Relaxed structures from a DFT study of interstitial H near the interface of amorphous HfO2 on amorphous SiO2

They can include metastable forms and reference structures, such as a clean host or a free molecule. Learned potentials proposed many of the starting structures, and made any amorphous part.

A periodic cell (HHf40O150Si35, charge +1), relaxed in r2SCAN:
226
Lattice="11 0 0 0 11 0 0 0 24.3671" pbc="T T T"
O 7.043 3.694 0.08
Hf 8.032 7.368 0.131
Si 7.997 2.373 0.179
Hf 3.29 10.758 0.238
O 0.786 8.687 0.522
O 1.185 3.276 0.568
O 7.031 1.256 0.927
Hf 4.329 7.6 0.908
O 9.315 2.805 1.07
Hf 10.598 4.639 1.138
O 6.243 8.027 1.227
O 1.587 0.259 1.287
Hf 10.796 10.322 1.304
O 8.715 5.82 1.441
O 9.04 8.711 1.406
Hf 7.27 10.098 1.488
O 3.961 0.888 1.875
O 3.414 9.275 1.883
O 9.049 0.15 1.978
Hf 2.212 2.113 2.072
O 0.634 5.9 2.295
O 4.175 3.37 2.498
O 3.432 6.71 2.483
Hf 5.654 1.953 2.676
O 5.824 10.801 2.918
O 0.204 1.534 2.97
O 7.38 3.007 2.956
O 0.206 9.125 2.985
Hf 9.257 1.9 3.093
Hf 7.882 4.966 3.139
O 9.812 4.149 3.221
Hf 1.637 7.639 3.23
O 7.559 9.174 3.316
O 1.608 3.546 3.413
Hf 9.341 8.293 3.43
Hf 3.704 10.467 3.504
Hf 3.968 5.06 3.649
O 5.951 5.497 3.574
O 2.555 1.036 3.937
Hf 0.378 5.011 4.335
O 8.31 6.664 4.269
O 8.192 0.609 4.361
O 10.906 7.112 4.442
O 2.739 8.78 4.486
O 5.391 1.702 4.627
O 2.186 6.007 4.611
Hf 6.663 10.147 4.842
Hf 1.116 2.015 4.981
O 9.984 2.355 5.184
O 4.671 10.209 5.222
O 3.889 3.9 5.33
O 9.29 9.081 5.339
O 7.601 4.424 5.399
O 6.147 8.216 5.421
O 4.494 6.31 5.567
Hf 6.551 6.261 5.583
O 0.285 0.192 5.662
O 1.269 3.897 5.833
O 10.158 5.3 6.041
Hf 9.206 0.366 6.079
Hf 4.131 8.387 6.126
Hf 4.468 2.209 6.319
Hf 9.835 7.308 6.261
Hf 9.021 3.64 6.534
O 2.443 1.655 6.609
Hf 2.764 5.176 6.584
O 7.305 10.66 6.7
O 8.008 6.768 7.033
O 0.483 8.048 7.147
O 8.376 1.843 7.166
Hf 0.849 10.089 7.184
O 2.795 9.731 7.321
O 4.891 0.577 7.531
O 3.178 7.032 7.475
O 5.927 2.899 7.594
O 9.832 10.324 7.756
O 5.088 8.762 7.898
O 0.02 3.026 8.041
O 3.423 3.713 7.957
O 1.256 5.521 8.025
Hf 6.774 0.977 8.227
O 5.775 5.768 8.155
Hf 1.844 2.243 8.474
O 8.791 4.255 8.468
O 0.944 0.432 8.675
Hf 1.681 7.418 8.807
Hf 7.761 6.04 8.938
Hf 4.008 10.363 8.931
Hf 5.126 4.006 9.223
Hf 10.801 4.641 9.194
O 9.773 6.528 9.197
Hf 4.882 7.386 9.328
O 3.349 1.307 9.517
O 0.422 8.934 9.616
O 6.075 10.462 9.602
O 8.44 1.099 9.651
O 3.175 8.534 9.666
Hf 10.129 10.794 9.716
O 6.919 7.613 9.807
O 3.7 5.856 9.979
O 5.974 2.21 10.056
O 6.888 4.622 10.198
O 1.401 3.573 10.287
O 1.028 6.25 10.491
Hf 7.992 2.907 10.558
O 9.064 9.287 10.658
O 9.846 3.733 10.882
Hf 10.378 7.665 10.87
O 4.013 3.683 11.031
Hf 7.058 9.369 10.973
O 10.876 0.943 11.101
O 5.113 8.349 11.315
O 3.871 10.618 11.307
Hf 4.215 1.692 11.392
Hf 2.51 4.994 11.367
Hf 0.249 2.636 11.902
O 8.921 6.638 11.855
Si 4.197 9.342 12.219
O 7.303 10.866 12.207
O 2.378 1.958 12.332
O 7.898 2.411 12.423
O 0.356 7.847 12.559
O 5.449 1.605 12.915
O 1.071 4.385 12.987
H 3.132 7.082 13.007
O 7.226 8.205 12.98
O 2.934 8.634 13.015
Si 7.008 1.199 13.06
O 3.441 6.126 13.121
Si 8.353 7.035 13.289
O 5.178 9.752 13.471
Si 1.853 1.437 13.809
O 0.326 1.928 13.777
O 1.971 10.848 13.836
O 7.677 5.829 14.119
Si 0.024 7.611 14.11
Si 6.193 8.719 14.179
O 9.672 4.192 14.251
O 9.42 7.764 14.276
Si 2.248 9.376 14.348
Si 0.266 4.596 14.439
Si 4.372 6.102 14.522
O 5.395 7.356 14.527
O 7.445 0.959 14.6
O 5.015 4.627 14.605
O 0.458 6.177 14.682
O 2.806 2.091 14.909
O 0.904 8.703 14.903
Si 8.403 4.767 15.118
O 7.108 9.427 15.299
O 3.325 9.345 15.531
O 7.216 3.806 15.701
O 0.731 3.905 15.819
Si 7.74 10.89 15.754
O 3.486 6.322 15.857
Si 5.608 3.888 15.959
O 4.965 2.428 16.247
O 9.309 10.943 16.183
Si 3.413 1.979 16.401
O 9.105 5.484 16.38
O 0.376 1.454 16.853
O 3.111 0.516 16.989
Si 3.411 9.941 17.029
O 7 0.286 17.125
Si 0.937 2.974 17.125
O 5.095 4.793 17.222
Si 4.218 6.167 17.315
Si 10.066 0.673 17.431
O 2.546 2.962 17.354
O 4.91 9.839 17.502
O 5.312 7.32 17.579
Si 8.966 5.734 17.966
O 2.487 9.051 17.996
O 9.204 1.825 18.209
Si 6.228 10.369 18.187
O 7.656 6.564 18.255
O 3.095 6.422 18.449
O 0.206 3.487 18.482
O 10.246 6.559 18.483
O 7.027 9.03 18.625
O 10.396 10.575 18.578
O 8.753 4.343 18.744
Si 6.477 7.511 18.687
Si 9.725 3.11 19.06
Si 2.638 7.864 19.096
O 5.934 0.252 19.489
O 1.222 7.658 19.772
Si 10.683 7.246 19.875
Si 9.886 10.209 20.08
O 5.962 7.09 20.165
O 3.701 8.366 20.224
O 9.85 8.6 20.205
O 8.411 10.79 20.386
Si 6.997 0.514 20.668
O 9.671 2.864 20.672
O 7.188 2.102 20.787
O 10.47 6.173 21.079
Si 4.752 7.538 21.148
O 10.905 10.892 21.147
Si 8.348 2.854 21.621
O 3.933 6.273 21.731
O 7.804 4.325 22.002
O 6.33 10.961 22.02
O 5.411 8.485 22.303
Si 0.418 0.325 22.608
O 0.974 1.867 22.594
Si 10.66 6.582 22.641
O 1.035 7.503 22.586
O 5.197 4.212 22.683
O 2.585 4.108 22.786
Si 3.872 5.129 22.895
O 1.724 10.281 22.943
O 8.534 2.046 23.035
Si 6.13 9.745 23.029
Si 6.687 4.628 23.149
O 9.419 7.456 23.136
Si 1.95 2.801 23.514
Si 1.597 8.669 23.516
O 6.766 6.164 23.559
O 10.782 5.341 23.684
O 10.42 0.005 23.809
O 3.185 8.613 23.849
O 7.506 9.366 23.803
O 3.069 1.792 24.12
O 3.928 5.908 24.304
O 5.25 10.287 24.297

A periodic cell (HHf40O150Si35, net moment 1 μB), relaxed in r2SCAN:
226
Lattice="11 0 0 0 11 0 0 0 24.3671" pbc="T T T"
O 7.058 3.717 0.069
Si 8.002 2.391 0.179
Hf 8.049 7.37 0.157
Hf 3.337 10.775 0.216
O 1.211 3.275 0.566
O 0.837 8.739 0.591
O 7.027 1.283 0.918
Hf 4.346 7.608 0.904
O 9.321 2.819 1.067
Hf 10.607 4.627 1.156
O 6.259 8.026 1.21
O 1.663 0.278 1.271
O 9.06 8.736 1.392
Hf 10.837 10.42 1.39
O 8.728 5.864 1.512
Hf 7.282 10.114 1.469
O 4.006 0.916 1.859
O 3.484 9.304 1.857
O 9.022 0.172 1.964
Hf 2.247 2.119 2.07
O 0.672 5.881 2.282
O 4.174 3.398 2.521
O 3.458 6.725 2.482
Hf 5.67 1.978 2.696
O 0.18 1.408 2.895
O 5.857 10.818 2.92
O 7.394 3.036 2.973
O 0.203 9.151 3.007
Hf 9.257 1.905 3.1
O 9.833 4.142 3.225
Hf 7.912 4.994 3.234
Hf 1.629 7.645 3.207
O 7.555 9.146 3.28
O 1.534 3.478 3.412
Hf 9.342 8.282 3.399
Hf 3.745 10.477 3.486
O 5.991 5.509 3.646
Hf 4.021 5.102 3.681
O 2.567 1.031 3.917
O 8.203 0.608 4.344
Hf 0.404 5.002 4.34
O 8.368 6.679 4.357
O 10.931 7.115 4.402
O 2.757 8.787 4.435
O 5.379 1.715 4.628
O 2.204 6 4.601
Hf 6.692 10.099 4.836
Hf 1.145 1.991 4.996
O 10.031 2.343 5.158
O 4.704 10.186 5.202
O 3.881 3.889 5.322
O 9.28 9.11 5.292
O 6.154 8.164 5.396
O 7.672 4.44 5.454
O 4.487 6.287 5.582
O 0.321 0.166 5.667
Hf 6.555 6.232 5.741
O 1.286 3.888 5.831
O 10.2 5.325 6.043
Hf 9.238 0.334 6.051
Hf 4.117 8.374 6.094
Hf 9.837 7.331 6.221
Hf 4.48 2.208 6.344
O 2.443 1.639 6.625
Hf 9.117 3.634 6.575
Hf 2.778 5.152 6.594
O 7.329 10.665 6.667
O 8.431 1.84 7.127
O 8.061 6.855 7.092
O 0.486 8.069 7.116
Hf 0.889 10.111 7.225
O 2.82 9.7 7.313
O 4.922 0.596 7.524
O 3.203 7.01 7.487
O 5.947 2.932 7.587
O 9.835 10.312 7.744
O 5.148 8.742 7.802
O 0.05 3.047 8.033
O 3.446 3.678 7.957
O 1.276 5.511 8.03
O 5.88 5.762 8.032
Hf 6.814 1.021 8.176
Hf 1.884 2.221 8.52
O 8.819 4.271 8.488
O 0.888 0.473 8.699
Hf 1.657 7.425 8.775
Hf 4.183 10.24 8.947
Hf 7.794 6.056 8.973
Hf 10.845 4.635 9.229
O 9.814 6.516 9.227
Hf 5.137 4.007 9.256
Hf 4.867 7.376 9.26
O 6.295 10.516 9.493
O 3.334 1.194 9.558
O 8.497 1.18 9.627
O 3.153 8.483 9.625
O 0.419 8.952 9.604
Hf 10.104 10.82 9.71
O 6.843 7.53 9.946
O 3.835 5.744 9.958
O 5.979 2.207 10.056
O 6.89 4.629 10.197
O 1.43 3.536 10.29
O 1.084 6.273 10.502
Hf 7.993 2.911 10.586
O 9.023 9.274 10.592
O 9.868 3.703 10.903
Hf 10.409 7.683 10.878
Hf 7.047 9.368 10.914
O 3.994 3.6 11.061
O 10.84 0.877 11.184
O 4.177 10.459 11.253
Hf 4.21 1.629 11.394
Hf 2.605 5.048 11.441
O 4.75 7.931 11.613
O 8.944 6.614 11.828
Hf 0.3 2.609 11.863
H 4.495 7.112 12.121
O 7.301 10.815 12.209
Si 4.107 9.285 12.342
O 2.385 1.731 12.383
O 7.865 2.376 12.434
O 0.303 7.907 12.591
O 5.434 1.532 12.931
O 1.119 4.363 12.949
O 3.606 5.985 12.989
O 7.203 8.144 12.951
Si 6.997 1.145 13.061
O 2.736 8.905 13.066
Si 8.345 6.983 13.257
O 5.176 9.668 13.514
O 0.339 2.102 13.81
Si 1.812 1.46 13.908
O 7.681 5.759 14.075
Si 10.994 7.561 14.128
Si 6.208 8.634 14.193
O 1.641 10.92 14.244
O 9.67 4.14 14.258
O 9.384 7.7 14.281
Si 0.277 4.513 14.4
Si 4.356 6.022 14.432
O 5.413 7.274 14.532
Si 2.107 9.424 14.479
O 7.457 0.903 14.596
O 5.053 4.57 14.633
O 0.432 6.106 14.613
O 2.843 2.139 14.928
O 0.838 8.605 15.015
Si 8.415 4.741 15.115
O 7.133 9.364 15.298
O 3.269 9.354 15.585
O 7.243 3.794 15.757
O 0.744 3.914 15.83
O 3.469 6.268 15.781
Si 7.748 10.837 15.75
Si 5.63 3.884 15.997
O 9.311 10.916 16.208
O 4.987 2.426 16.319
Si 3.426 2.009 16.432
O 9.118 5.492 16.364
O 0.37 1.468 16.86
O 3.108 0.55 17.02
O 6.984 0.246 17.105
Si 0.938 2.988 17.133
Si 3.376 9.972 17.067
O 5.09 4.81 17.238
Si 4.198 6.18 17.242
Si 10.069 0.674 17.439
O 2.543 2.982 17.384
O 5.297 7.334 17.52
O 4.869 9.841 17.552
Si 8.955 5.736 17.947
O 2.433 9.111 18.046
O 9.194 1.824 18.209
O 7.638 6.564 18.21
Si 6.213 10.361 18.189
O 3.074 6.465 18.374
O 0.193 3.499 18.485
O 10.224 6.558 18.502
Si 6.449 7.499 18.644
O 7.004 9.018 18.629
O 10.422 10.596 18.601
O 8.736 4.346 18.729
Si 9.711 3.116 19.051
Si 2.623 7.876 19.083
O 5.948 0.269 19.48
O 1.226 7.626 19.786
Si 10.682 7.24 19.889
O 5.936 7.061 20.12
Si 9.9 10.217 20.095
O 3.697 8.363 20.207
O 9.865 8.607 20.212
O 8.419 10.794 20.375
Si 7.009 0.522 20.659
O 9.67 2.876 20.665
O 7.195 2.109 20.787
O 10.479 6.179 21.103
Si 4.752 7.534 21.122
O 10.894 10.893 21.186
Si 8.353 2.866 21.62
O 3.931 6.28 21.722
O 7.809 4.338 21.989
O 6.347 10.961 22.009
O 5.432 8.487 22.263
Si 0.427 0.334 22.641
O 0.987 1.874 22.595
O 1.032 7.517 22.642
O 5.207 4.229 22.674
Si 10.661 6.59 22.666
O 2.591 4.12 22.775
Si 3.878 5.139 22.889
O 8.543 2.061 23.033
Si 6.158 9.735 23.008
O 1.734 10.289 22.956
Si 6.697 4.647 23.141
O 9.42 7.465 23.144
Si 1.971 2.807 23.508
O 6.783 6.18 23.552
Si 1.605 8.688 23.562
O 10.767 5.341 23.702
O 3.206 8.622 23.841
O 7.529 9.358 23.783
O 10.452 0.036 23.863
O 3.111 1.806 24.083
O 3.934 5.915 24.297
O 5.29 10.286 24.279

A periodic cell (HHf40O150Si35, charge -1), relaxed in r2SCAN:
226
Lattice="11 0 0 0 11 0 0 0 24.3671" pbc="T T T"
O 7.019 3.68 0.076
Si 7.979 2.365 0.184
Hf 8.048 7.344 0.171
Hf 3.332 10.781 0.185
O 1.216 3.244 0.546
O 0.815 8.748 0.587
O 7.009 1.257 0.926
Hf 4.342 7.622 0.869
O 9.307 2.789 1.054
Hf 10.597 4.604 1.143
O 1.66 0.287 1.222
O 6.258 8.019 1.216
O 9.044 8.701 1.414
Hf 10.834 10.437 1.399
O 8.732 5.809 1.479
Hf 7.268 10.088 1.487
O 3.996 0.913 1.839
O 3.469 9.298 1.842
O 9.001 0.146 1.974
Hf 2.236 2.102 2.064
O 0.671 5.857 2.258
O 3.469 6.727 2.443
O 4.168 3.396 2.503
Hf 5.661 1.972 2.684
O 0.157 1.337 2.865
O 5.843 10.808 2.92
O 7.391 3.018 2.965
O 0.219 9.159 3.003
Hf 9.248 1.88 3.111
O 9.838 4.111 3.211
Hf 7.927 4.977 3.236
Hf 1.645 7.641 3.19
O 7.553 9.152 3.313
O 1.496 3.428 3.391
Hf 9.353 8.305 3.426
Hf 3.745 10.459 3.478
O 6.013 5.519 3.617
Hf 4.051 5.118 3.653
O 2.546 0.998 3.897
Hf 0.419 4.98 4.311
O 8.392 6.68 4.319
O 8.209 0.599 4.37
O 10.956 7.11 4.383
O 2.787 8.761 4.421
O 2.221 5.98 4.545
O 5.383 1.709 4.617
Hf 6.686 10.119 4.861
Hf 1.151 1.96 5.013
O 10.043 2.318 5.149
O 4.696 10.199 5.206
O 3.918 3.899 5.284
O 9.315 9.108 5.327
O 7.692 4.438 5.43
O 6.173 8.181 5.442
O 4.505 6.304 5.541
Hf 6.571 6.23 5.74
O 0.332 0.164 5.768
O 1.322 3.874 5.792
O 10.227 5.299 6.007
Hf 9.241 0.316 6.096
Hf 4.14 8.392 6.118
Hf 9.892 7.306 6.215
Hf 4.503 2.236 6.338
O 2.475 1.66 6.604
Hf 9.14 3.616 6.571
Hf 2.803 5.167 6.553
O 7.328 10.663 6.691
O 8.112 6.821 7.035
O 8.43 1.84 7.142
O 0.51 8.068 7.112
O 2.806 9.764 7.329
O 3.18 7.03 7.404
Hf 0.852 10.099 7.356
O 4.932 0.606 7.516
O 5.963 2.937 7.572
O 9.812 10.365 7.835
O 3.474 3.72 7.917
O 5.13 8.779 7.854
O 0.043 3.065 7.96
O 1.301 5.502 7.973
O 5.92 5.795 7.986
Hf 6.811 1.037 8.22
Hf 1.884 2.273 8.48
O 8.851 4.265 8.468
O 0.908 0.524 8.801
Hf 1.709 7.41 8.767
Hf 7.851 6.063 8.925
Hf 4.117 10.341 8.943
Hf 10.876 4.654 9.19
O 9.88 6.534 9.168
Hf 5.13 3.996 9.278
Hf 4.985 7.386 9.3
O 3.384 1.336 9.486
O 6.202 10.526 9.52
O 3.225 8.466 9.563
O 0.485 8.963 9.557
O 8.496 1.188 9.665
O 7.063 7.67 9.698
Hf 10.107 10.874 9.82
O 3.937 5.769 9.943
O 6.031 2.245 10.026
O 1.419 3.513 10.239
O 6.889 4.683 10.173
O 1.133 6.247 10.43
Hf 7.973 2.956 10.588
O 9.137 9.305 10.706
O 9.873 3.747 10.875
Hf 10.448 7.684 10.858
Hf 7.054 9.393 10.952
O 3.95 3.592 11.067
O 5.239 8.46 11.055
O 3.924 10.536 11.104
O 10.767 0.939 11.335
Hf 4.048 1.583 11.467
Hf 2.667 5.141 11.502
Hf 0.32 2.717 11.828
O 8.967 6.597 11.756
H 3.283 7.84 11.961
Si 3.919 9.163 12.101
O 7.321 10.88 12.208
O 7.795 2.467 12.437
O 2.284 1.702 12.508
O 0.452 7.727 12.525
O 1.117 4.444 12.847
O 5.381 1.526 12.892
O 7.254 8.135 12.901
Si 6.958 1.202 13.04
O 2.591 9.68 13.013
O 3.536 5.852 13.126
Si 8.386 6.969 13.202
O 5.066 9.508 13.3
O 0.381 2.483 13.935
O 7.688 5.764 14.024
Si 1.705 1.532 14.052
Si 0.103 7.444 14.073
Si 6.15 8.621 14.055
O 9.483 7.652 14.177
O 9.643 4.158 14.351
Si 0.296 4.359 14.41
O 1.179 0.104 14.53
Si 4.381 6.013 14.479
O 5.452 7.242 14.504
Si 1.956 9.681 14.459
O 7.41 0.992 14.582
O 0.469 5.994 14.626
O 5.081 4.564 14.717
O 0.89 8.564 14.917
O 2.856 2.059 15.034
Si 8.395 4.814 15.142
O 7.048 9.428 15.156
O 3.139 9.61 15.568
Si 7.668 10.864 15.686
O 7.269 3.833 15.821
O 3.563 6.312 15.868
O 0.724 3.952 15.954
Si 5.659 3.881 16.069
O 9.226 10.945 16.195
O 5.015 2.421 16.373
O 8.98 5.691 16.377
Si 3.46 2.013 16.539
O 0.352 1.467 16.898
O 6.86 0.234 17.03
Si 3.346 10.007 17.1
Si 0.944 2.979 17.207
O 3.219 0.597 17.254
O 5.1 4.756 17.337
Si 4.325 6.193 17.298
Si 10.028 0.665 17.421
O 2.551 2.995 17.452
O 5.561 7.218 17.49
O 4.835 9.676 17.549
Si 9.026 5.766 17.978
O 2.397 9.137 18.075
Si 6.162 10.319 18.135
O 9.16 1.796 18.226
O 10.387 6.48 18.476
O 3.253 6.57 18.452
O 0.222 3.418 18.596
O 8.785 4.318 18.638
O 7.857 6.634 18.595
O 7.056 9.051 18.59
O 10.381 10.567 18.569
Si 6.563 7.516 18.713
Si 9.702 3.082 19.062
Si 2.665 7.935 19.13
O 5.912 0.227 19.436
O 1.288 7.593 19.834
Si 10.741 7.206 19.874
Si 9.88 10.183 20.066
O 5.915 7.155 20.152
O 9.902 8.57 20.169
O 3.685 8.465 20.292
O 8.392 10.741 20.369
Si 6.971 0.461 20.623
O 9.602 2.862 20.674
O 7.143 2.049 20.782
O 10.489 6.159 21.094
Si 4.724 7.566 21.159
O 10.852 10.879 21.17
Si 8.285 2.825 21.619
O 3.905 6.277 21.69
O 7.742 4.298 21.986
O 6.301 10.884 21.966
O 5.413 8.427 22.365
Si 0.391 0.323 22.624
O 0.956 1.864 22.575
O 5.165 4.226 22.684
Si 10.649 6.569 22.659
O 1.011 7.506 22.652
O 2.557 4.116 22.75
Si 3.837 5.145 22.866
O 1.699 10.282 22.929
O 8.49 2.025 23.031
Si 6.157 9.708 23.03
O 9.397 7.431 23.134
Si 6.657 4.623 23.158
Si 1.96 2.787 23.477
O 6.766 6.15 23.585
Si 1.576 8.694 23.556
O 10.762 5.315 23.687
O 3.18 8.642 23.824
O 7.537 9.352 23.793
O 10.429 0.033 23.861
O 3.122 1.783 24.002
O 3.886 5.936 24.265
O 5.293 10.275 24.296

A periodic cell (HHf40O150Si35, charge -1), relaxed in r2SCAN:
226
Lattice="11 0 0 0 11 0 0 0 24.3671" pbc="T T T"
O 7.031 3.669 0.073
Si 7.982 2.35 0.188
Hf 8.019 7.352 0.175
Hf 3.305 10.784 0.218
O 1.186 3.259 0.577
O 0.771 8.741 0.596
O 7.004 1.252 0.938
Hf 4.303 7.613 0.89
O 9.297 2.781 1.079
Hf 10.564 4.619 1.168
O 6.219 8.027 1.212
O 1.619 0.283 1.265
O 9.005 8.7 1.446
Hf 10.801 10.419 1.417
O 8.693 5.818 1.505
Hf 7.246 10.094 1.508
O 3.956 0.923 1.878
O 3.469 9.314 1.862
O 8.98 0.142 2.013
Hf 2.187 2.102 2.105
O 0.632 5.863 2.298
O 4.139 3.407 2.535
O 3.42 6.723 2.464
Hf 5.628 1.98 2.711
O 0.129 1.353 2.923
O 5.816 10.821 2.943
O 7.359 3.026 2.992
O 0.186 9.148 3.032
Hf 9.22 1.889 3.146
O 9.798 4.121 3.238
Hf 1.604 7.631 3.244
Hf 7.888 4.986 3.257
O 7.511 9.157 3.346
O 1.463 3.439 3.43
Hf 9.313 8.312 3.474
Hf 3.712 10.468 3.511
O 5.974 5.531 3.637
Hf 4.014 5.122 3.68
O 2.51 1.003 3.947
O 8.182 0.6 4.405
Hf 0.372 4.977 4.354
O 8.334 6.689 4.358
O 10.904 7.106 4.431
O 2.77 8.761 4.452
O 5.342 1.719 4.641
O 2.18 5.986 4.586
Hf 6.651 10.142 4.892
Hf 1.105 1.961 5.063
O 10.001 2.351 5.195
O 4.659 10.221 5.245
O 3.877 3.907 5.312
O 9.276 9.109 5.376
O 7.645 4.459 5.474
O 6.133 8.21 5.492
O 4.48 6.316 5.579
O 0.281 0.179 5.843
O 1.283 3.884 5.833
Hf 6.546 6.257 5.762
Hf 9.195 0.33 6.14
O 10.179 5.307 6.057
Hf 4.115 8.413 6.166
Hf 9.857 7.308 6.285
Hf 4.444 2.241 6.361
Hf 9.078 3.641 6.632
Hf 2.766 5.182 6.583
O 2.427 1.681 6.662
O 7.273 10.671 6.739
O 8.329 1.867 7.113
O 8.048 6.852 7.097
O 0.499 8.062 7.127
O 3.168 7.054 7.444
O 2.747 9.777 7.397
Hf 0.775 10.093 7.449
O 4.881 0.61 7.554
O 5.916 2.955 7.579
O 3.441 3.739 7.945
O 5.074 8.806 7.936
O 9.738 10.378 7.894
O 10.99 3.096 8.013
O 1.283 5.515 7.998
O 5.87 5.855 8.082
Hf 6.743 1.064 8.256
Hf 1.822 2.282 8.548
O 8.772 4.303 8.552
O 0.826 0.558 8.838
Hf 1.706 7.41 8.798
Hf 7.816 6.168 9.025
Hf 4.021 10.377 8.989
O 9.87 6.583 9.084
Hf 5.114 4.086 9.244
Hf 10.852 4.684 9.233
Hf 4.921 7.445 9.407
O 3.364 1.335 9.517
O 0.489 8.95 9.542
O 8.48 1.364 9.563
O 3.188 8.514 9.683
O 6.058 10.576 9.683
O 6.928 7.735 9.836
O 3.82 5.828 9.938
Hf 9.934 10.971 9.876
O 6.006 2.318 10.025
O 6.839 4.772 10.226
O 1.426 3.562 10.283
Hf 8.003 3.107 10.55
O 1.092 6.245 10.452
O 9.094 9.254 10.641
Hf 10.411 7.697 10.805
O 9.91 3.783 10.905
O 4.029 3.674 11.047
Hf 7.062 9.466 11.112
O 10.848 0.953 11.269
O 3.786 10.622 11.303
Hf 4.254 1.672 11.384
O 5.051 8.424 11.361
Hf 2.639 5.104 11.485
O 8.939 6.479 11.612
O 7.939 0.162 11.822
Hf 0.318 2.692 11.929
Si 4.006 9.327 12.265
O 2.433 1.934 12.371
O 7.898 2.658 12.434
O 0.306 7.65 12.514
O 5.659 1.348 12.71
O 7.242 7.97 12.752
H 6.54 9.951 12.812
Si 7.273 1.215 12.866
O 2.635 8.723 12.911
O 1.084 4.413 13.041
O 3.556 5.938 13.019
Si 8.328 6.806 13.071
O 4.775 9.613 13.682
O 0.382 2.013 13.825
Si 1.893 1.48 13.864
O 7.687 5.575 13.89
Si 6.187 8.752 13.869
O 9.349 7.513 14.124
Si 10.962 7.514 14.069
O 1.978 10.915 14.069
O 5.515 7.3 14.334
Si 2.105 9.351 14.334
O 7.666 0.878 14.402
O 9.744 4.176 14.432
Si 4.455 6.082 14.362
Si 0.336 4.589 14.529
O 5.114 4.599 14.611
O 0.498 6.178 14.79
O 0.658 8.779 14.773
O 2.86 2.202 14.919
O 7.168 9.353 15.047
Si 8.386 4.767 15.116
O 3.045 9.119 15.623
Si 7.748 10.787 15.575
O 7.266 3.769 15.764
O 3.634 6.337 15.765
O 0.815 3.908 15.922
Si 5.646 3.873 15.965
O 9.258 10.828 16.213
O 5.024 2.401 16.258
Si 3.478 1.956 16.387
O 8.87 5.709 16.357
O 6.82 0.194 16.838
O 0.354 1.393 16.812
O 3.23 0.445 16.852
Si 3.338 9.859 17.009
Si 0.975 2.88 17.157
O 5.077 4.731 17.24
Si 4.371 6.205 17.203
Si 10.055 0.595 17.401
O 2.573 2.814 17.43
O 5.652 7.167 17.415
O 4.829 9.619 17.526
Si 8.99 5.733 17.963
Si 6.193 10.292 18.001
O 2.39 9.185 18.137
O 9.17 1.725 18.189
O 3.315 6.627 18.36
O 0.233 3.332 18.534
O 10.367 6.425 18.457
O 7.119 9.037 18.45
O 8.794 4.251 18.557
O 10.455 10.548 18.579
O 7.859 6.579 18.683
Si 6.593 7.52 18.669
Si 9.706 3.022 19.014
Si 2.672 7.925 19.118
O 5.992 0.215 19.305
O 1.307 7.47 19.781
Si 10.748 7.149 19.854
O 5.9 7.257 20.109
Si 9.921 10.152 20.062
O 9.956 8.54 20.151
O 3.633 8.443 20.333
O 8.422 10.69 20.332
Si 6.992 0.401 20.551
O 9.588 2.833 20.632
O 7.15 1.984 20.776
O 10.475 6.14 21.104
Si 4.715 7.563 21.159
O 10.853 10.863 21.193
Si 8.281 2.785 21.6
O 3.939 6.234 21.668
O 6.284 10.783 21.857
O 7.72 4.255 21.959
O 5.383 8.384 22.406
Si 0.371 0.326 22.65
O 0.927 1.87 22.605
O 0.982 7.526 22.646
O 5.158 4.196 22.71
Si 10.623 6.58 22.663
O 2.545 4.112 22.772
Si 3.839 5.129 22.87
O 8.499 2.014 23.031
Si 6.128 9.698 23.013
O 1.683 10.293 22.965
O 9.371 7.447 23.137
Si 6.661 4.598 23.151
Si 1.933 2.795 23.51
O 6.785 6.125 23.572
Si 1.546 8.698 23.572
O 10.736 5.342 23.715
O 7.5 9.362 23.808
O 10.403 0.03 23.882
O 3.145 8.637 23.858
O 3.083 1.787 24.047
O 5.255 10.329 24.239
O 3.883 5.938 24.259
